| crystal | symmetry | functional | remark | result |
|---|---|---|---|---|
| BN on SnS2 | - | r2SCAN+rVV10 with HSE06 band edges | - | CBO (top layer − the bottom layer) 3.86 eV |
| Pd (111)/YTaO₄ (−111) (M′-fergusonite type) stack | - | r2SCAN+rVV10 | this method failed a lab check: a work of adhesion's change between two substrates | work of interfacial separation per unit area 1.11 J/m2; W_adh (upper limit 2 × metal surface energy) 1.11 J/m2; contact angle 114 ° |
| Fm-3m KCl(100) on R-3m BaSiF6(10-10) | - | r2SCAN+rVV10 with HSE06 band edges | - | VBO (film − the substrate) 3.08 eV; CBO (film − the substrate) -0.644 eV |
| BaY on top of SiO₂ | - | r2SCAN meta-GGA | a learned potential made the glass | Φ_m,eff 2.73 eV; work function of the metal surface exposed by separating the interface 2.27 eV |
| MoO₂ (101) (P4₂/mnm) on HfO₂ (210) (Pca2₁) | - | r2SCAN+rVV10 | this method failed a lab check: work of separation | interface separation energy 2.07 J/m2 |
| TiAl₃ (001) (I4/mmm) on a NbFeSb (100) (F-43m) substrate | - | r2SCAN+rVV10 with HSE06 band edges | this method failed a lab check: a barrier's change between two metals on one substrate | n-type SBH 0.485 eV; p-type SBH 0.771 eV |
| PrAlO₃ (01-12) (R-3c) on KF (100) (Fm-3m) | - | r2SCAN+rVV10 | - | shortest distance across the interface 2.48 Å |
| Ti₉Se₂ (100) (Pbam) on Cu (110) (Fm-3m) | - | r2SCAN+rVV10 | - | interface separation energy 3.72 J/m2; shortest distance across the interface 2.40 Å; ΔΦ (film relative to the substrate) -0.692 eV |
| Si₁₋ₓGeₓ (x = 0.53125)/Si₁₋ₓGeₓ (x = 0.9375) heterojunction grown on Si₀.₂₈₁₂₅Ge₀.₇₁₈₇₅(001) | - | HSE06 with spin–orbit coupling | - | CBO (second layer − the first layer) 0.264 eV; VBO (first layer − the second layer) -0.345 eV; calculated band gap E_g of the first layer 0.858 eV; calculated band gap E_g of the second layer 0.777 eV |
| Pd (111)/HfO₂ (001) (tetragonal zirconia structure) stack | - | r2SCAN+rVV10 | - | interfacial distance 2.01 Å |
| BN (100) (F-43m) on BiVO₄ (010) (C2/c) | - | r2SCAN+rVV10 | - | interface separation energy 3.93 J/m2; shortest distance across the interface 1.47 Å; interface dipole 2.49 eV |
| RuAl (110)/HfC (001) (rock salt type) stack | - | r2SCAN+rVV10 | - | work of interfacial separation per unit area 2.98 J/m2; W_adh (upper limit 2 × metal surface energy) 2.98 J/m2; contact angle 84.0 °; interfacial distance 1.71 Å |
| V (110) (Im-3m) on Y₂C₃ (110) (I-43d) | - | r2SCAN+rVV10 | - | interface separation energy 3.87 J/m2; shortest distance across the interface 1.95 Å; ΔΦ (film relative to the substrate) 2.37 eV |
| Hf₃Ge (100) (P4₂/n) on WO₃ (001) (P4/nmm) | - | r2SCAN+rVV10 | - | shortest distance across the interface 2.07 Å; interface dipole -2.45 eV |
| Zr₉S₂ (101) (I4₁/amd) on ZnSnF₆ (01-12) (R-3) | - | r2SCAN+rVV10 | this method failed a lab check: work of separation | interface separation energy 4.07 J/m2 |
| Bi₃Zr on top of Al₂O₃ | - | r2SCAN meta-GGA | a learned potential made the glass; this method failed a lab check: effective work function on HfO₂ | Φ_m,eff 4.17 eV |
| Bi2Pt2O7 | Fd-3m | r2SCAN meta-GGA | - | epitaxial strain on 4H-SiC(0001) at the optimal symmetry-conserving lattice match 16.5 %; lattice mismatch strain on 4H-SiC(0001) (best simple match that preserves symmetry) 16.5 %; in-plane strain for the closest simple match to a 4H-SiC(0001) substrate 16.5 % |
| RuAl(110) on S-ended Ti2SC(0001) (211 MAX structure) | - | r2SCAN+rVV10 | - | work of interfacial separation per unit area 2.22 J/m2; W_adh (upper limit 2 × metal surface energy) 2.22 J/m2; contact angle 100 °; interfacial distance 2.01 Å |
| Au (111) (Fm-3m) on a Mg₂Sn (111) (Fm-3m) substrate | - | r2SCAN+rVV10 with HSE06 band edges | this method failed a lab check: a barrier's change between two metals on one substrate | n-type SBH 0.0655 eV; p-type SBH -0.0244 eV |
| BaHI (001) (P4/nmm) with a MgCO₃ (10-14) (R-3c) overlayer | - | r2SCAN+rVV10 with HSE06 band edges | - | VBO (film − the substrate) -2.50 eV; CBO (film − the substrate) 1.16 eV |
| PbS (111) (Fm-3m) with an AlNbO₄ (001) (C2/m) overlayer | - | r2SCAN+rVV10 with HSE06 band edges | - | VBO (film − the substrate) -4.58 eV; CBO (film − the substrate) 0.0967 eV |
| Re (0001) (P6₃/mmc) on CdS (110) (F-43m), lattice match 3 | - | r2SCAN+rVV10 | this method failed a lab check: work of separation | interface separation energy 2.08 J/m2 |
| Pnma BaCu2Se2(001) on P-4m2 HgCdTe2(112) [zincblende (110)] | - | r2SCAN+rVV10 | - | interface separation energy 0.592 J/m2; shortest distance across the interface 2.49 Å; interface dipole 0.956 eV |
| orthorhombic MgZnS₂ | Pna2₁ | r2SCAN meta-GGA | - | incompressibility 68 GPa |